Formula	System	Theory	Remark	Shift of the onset of the O K-edge absorption (relative to the same atom without the defect) [eV]	Shift of the centroid of the O K-edge absorption (relative to the same atom without the defect) [eV]
amorphous Ga-Zn oxide (Ga:Zn = 2:1)	O atom (neighbours Ga at 1.87 Å (which has 4 O), Ga at 1.94 Å (4 O), Zn at 2.06 Å (3 O), Zn at 2.07 Å (5 O); 3.0 Å from the defect) at an O vacancy (charge 0; the missing O was bonded to 2 Ga and 1 Zn; nearest metals Zn at 1.3 Å, Ga at 1.6 Å, Ga at 2.8 Å, Ga at 3.2 Å and Ga at 3.5 Å)	r2SCAN with a full core hole	such values missed their lab check; a learned potential made the glass; includes a lasting rearrangement of the glass	0.56	0.05
amorphous indium-zinc oxide (1:3 In:Zn)	O atom (neighbours Zn at 1.87 Å (which has 3 O), Zn at 2.02 Å (4 O), Zn at 2.08 Å (4 O), In at 2.26 Å (5 O); 1.49 Å from the defect) at an O vacancy (charge +2; the missing O was bonded to 1 In and 3 Zn; nearest metals Zn at 2.1 Å, Zn at 2.1 Å, In at 2.5 Å, Zn at 2.8 Å and In at 3.3 Å)	LAK with a full core hole on r2SCAN geometries	such values missed their lab check; a learned potential made the glass	0.32	0.16
amorphous gallium-zinc oxide (5:1 Ga:Zn)	O atom (neighbours Ga at 1.83 Å (which has 4 O), Ga at 1.89 Å (5 O), Ga at 1.93 Å (3 O); 3.0 Å from the defect) at an O vacancy (charge 0; the missing O was bonded to 3 Ga; nearest metals Ga at 1.5 Å, Ga at 1.6 Å, Ga at 2.3 Å, Ga at 3.4 Å and Ga at 3.4 Å)	r2SCAN with a full core hole	such values missed their lab check; a learned potential made the glass	-0.21	0.05
amorphous indium-zinc oxide (1:2 In:Zn)	O atom (neighbours Zn at 1.87 Å (which has 3 O), Zn at 1.99 Å (4 O), Zn at 2.00 Å (4 O), Zn at 2.03 Å (4 O); 2.8 Å from the defect) at an O vacancy (charge +2; the missing O was bonded to 1 In and 3 Zn; nearest metals Zn at 1.6 Å, Zn at 2.2 Å, Zn at 2.2 Å, In at 3.2 Å and In at 3.3 Å)	LAK with a full core hole on r2SCAN geometries	such values missed their lab check; a learned potential made the glass; includes a lasting rearrangement of the glass	-0.13	-0.01
amorphous indium gallium zinc oxide with an atomic ratio of In:Ga:Zn = 1:4:1	O atom (neighbours Ga at 1.82 Å (which has 3 O), Ga at 1.84 Å (4 O); 2.78 Å from the defect) at an O vacancy (charge 0; the missing O was bonded to 1 In and 2 Ga; nearest metals Ga at 1.6 Å, Ga at 1.7 Å, In at 2.0 Å, Ga at 3.0 Å and Ga at 3.3 Å)	r2SCAN with half a core hole	such values missed their lab check; a learned potential made the glass	-0.95	-0.04
amorphous indium-zinc oxide (2:1 In:Zn)	O atom (neighbours In at 2.17 Å (which has 6 O), In at 2.20 Å (3 O), In at 2.23 Å (6 O), In at 2.34 Å (6 O); 3.5 Å from the defect) at an O vacancy (charge 0; the missing O was bonded to 3 In; nearest metals In at 1.7 Å, In at 1.8 Å, In at 2.8 Å, In at 3.3 Å and In at 3.7 Å)	r2SCAN with half a core hole	such values missed their lab check; a learned potential made the glass	-0.83	-0.27
amorphous indium-gallium oxide (2:1 In:Ga)	O atom (of a hydroxyl; neighbours Ga at 1.93 Å (which has 5 O), In at 2.21 Å (6 O), Ga at 2.34 Å (5 O); H at 0.983 Å; 0.98 Å from the defect) at interstitial H (charge +1; as a hydroxyl; nearest metals Ga at 2.4 Å, In at 2.6 Å, Ga at 2.8 Å, Ga at 2.9 Å and In at 3.0 Å)	LAK with a full core hole on r2SCAN geometries	such values missed their lab check; a learned potential made the glass	1.62	0.88
amorphous indium gallium zinc oxide with an atomic ratio of In:Ga:Zn = 2:1:1	O atom (neighbours Ga at 1.85 Å (which has 4 O), Zn at 1.91 Å (4 O), In at 2.23 Å (5 O), In at 2.24 Å (6 O); 3.13 Å from the defect) at an O vacancy (charge +2; the missing O was bonded to 1 In and 2 Ga; nearest metals Ga at 1.7 Å, Ga at 2.2 Å, In at 2.3 Å, Zn at 3.1 Å and In at 3.3 Å)	LAK with a full core hole on r2SCAN geometries	such values missed their lab check; a learned potential made the glass; includes a lasting rearrangement of the glass	0.40	0.04
amorphous indium-gallium oxide (1:5 In:Ga)	O atom (of a hydroxyl; neighbours Ga at 1.89 Å (which has 4 O), Ga at 2.03 Å (6 O); H at 0.974 Å; 0.97 Å from the defect) at interstitial H (charge +1; as a hydroxyl; nearest metals Ga at 2.3 Å, Ga at 2.5 Å, Ga at 2.5 Å, Ga at 2.7 Å and Ga at 3.2 Å)	r2SCAN with half a core hole	such values missed their lab check; a learned potential made the glass	2.13	1.18
amorphous indium gallium zinc oxide with an atomic ratio of In:Ga:Zn = 2:3:1	O atom (of a hydroxyl; neighbours In at 2.20 Å (which has 6 O), In at 2.22 Å (6 O); H at 0.974 Å; 0.97 Å from the defect) at interstitial H (charge +1; as a hydroxyl; nearest metals Ga at 2.6 Å, In at 2.7 Å, In at 2.7 Å, Zn at 3.2 Å and Ga at 3.2 Å)	r2SCAN with half a core hole	such values missed their lab check; a learned potential made the glass; includes a lasting rearrangement of the glass	1.61	1.22
amorphous gallium-zinc oxide (1:1 Ga:Zn)	O atom (neighbours Ga at 1.84 Å (which has 4 O), Ga at 1.96 Å (5 O), Zn at 2.02 Å (4 O); 1.92 Å from the defect) at an O vacancy (charge +2; the missing O was bonded to 2 Ga and 1 Zn; nearest metals Ga at 1.9 Å, Ga at 2.0 Å, Zn at 2.2 Å, Zn at 3.1 Å and Ga at 3.2 Å)	LAK with a full core hole on r2SCAN geometries	such values missed their lab check; a learned potential made the glass	0.32	-0.16
amorphous indium gallium zinc oxide with an atomic ratio of In:Ga:Zn = 1:3:2	O atom (of a hydroxyl; neighbours Ga at 1.88 Å (which has 5 O), In at 2.59 Å (6 O); H at 0.968 Å; 0.97 Å from the defect) at interstitial H (charge +1; as a hydroxyl; nearest metals Ga at 2.4 Å, Zn at 2.6 Å, In at 3.0 Å, Ga at 3.1 Å and Zn at 3.3 Å)	r2SCAN with a full core hole	such values missed their lab check; a learned potential made the glass	1.35	0.67
reduced-density amorphous InGaZnO₄ (ρ = 4.75 g cm⁻³)	O atom (neighbours In at 2.08 Å (which has 4 O), In at 2.09 Å (5 O), In at 2.13 Å (3 O); 2.43 Å from the defect) at an O vacancy (charge 0; the missing O was bonded to 2 In and 1 Ga; nearest metals In at 1.5 Å, Ga at 1.7 Å, Zn at 2.5 Å, In at 2.7 Å and Ga at 3.0 Å)	r2SCAN with a full core hole	such values missed their lab check; a learned potential made the glass; includes a lasting rearrangement of the glass	0.03	-0.27
amorphous indium gallium zinc oxide with an atomic ratio of In:Ga:Zn = 3:1:1	O atom (neighbours Ga at 1.88 Å (which has 4 O), Zn at 2.14 Å (4 O), In at 2.14 Å (5 O), In at 2.18 Å (6 O); 2.6 Å from the defect) at an O vacancy (charge 0; the missing O was bonded to 2 In and 2 Zn; nearest metals Zn at 1.4 Å, Zn at 1.5 Å, In at 2.4 Å, In at 2.6 Å and Zn at 3.6 Å)	LAK with a full core hole on r2SCAN geometries	such values missed their lab check; a learned potential made the glass	-0.33	-0.06
amorphous indium gallium zinc oxide with an atomic ratio of In:Ga:Zn = 3:2:1	O atom (neighbours Ga at 1.86 Å (which has 4 O), In at 2.16 Å (5 O), In at 2.46 Å (6 O); 2.06 Å from the defect) at an O vacancy (charge +2; the missing O was bonded to 2 In and 1 Ga; nearest metals Ga at 2.1 Å, In at 2.4 Å, In at 2.4 Å, In at 3.5 Å and Ga at 3.7 Å)	LAK with a full core hole on r2SCAN geometries	such values missed their lab check; a learned potential made the glass	-0.77	-0.23